Simulation summary

r2SCAN+D3(BJ) gives trigonal ordered Hf0.8Zr0.2S1.8Te0.2 in #156 a formation energy of -1.79 eV/atom.